With rev-vdW-DF2//r²SCAN+rVV10, we obtain for the etch step (*N)2(*NH)SiF + HF(g) + H2O(g) → (*N)(*NH)SiF2 + *NH + H2O(g) (HF breaking the Si-N back bond (to *N), with H2O as the proton's relay) on a-Si<sub>3</sub>N<sub>4</sub> with coverages of 4.3 nm⁻² for F and 4.3 nm⁻² for NH (cleavage of the 1.80 Å bond of the Si initially coordinated by F at 1.59 Å and N at 1.69, 1.80 and 1.84 Å, cell area 1.16 nm²) (remark: not checked against measurements; a better way to the gas may need less; a ligand bridges two atoms, which the equation doesn't show; its edge-sharing tetrahedra may be unusually reactive; one patch of a glass that a learned potential made; one site of one small amorphous model; the surface is metastable, as it has a lower form) a desorption energy of the gaseous product of 0.49 eV. Calculations on the etch step (*O)2Si(OH)2 + HF(g) + HF(g) → (*O)SiF(OH)2 + *OH + HF(g) (HF breaking the Si-O back bond, with a second HF as the proton's relay) on amorphous SiO2 with 4.1 OH per nm² (at a site where one Si atom starts bonded to O at 1.60, O at 1.63, O at 1.64, O at 1.64 Å, 1.45 nm² cell) with rev-vdW-DF2//r²SCAN+rVV10 (remark: not checked against measurements; a better way to the gas may need less; one patch of a glass that a learned potential made; one site of one small amorphous model; the surface is metastable, as it has a lower form) yield a desorption energy of the gaseous product of 0.22 eV. With RPBE//r²SCAN+rVV10, we obtain for the etch step (*Si)SiF3 + Cl(g) → *Si• + SiClF3(g) (Cl• breaking the last Si-Si back bond; once the site has reacted with 2 F2) on Si(100)-(2×1) passivated with one F per dimer atom (two per dimer) (surface area of 1.18 nm² per cell) (remark: not checked against measurements; its electronic state is in doubt) a desorption energy of the gaseous product of -0.28 eV.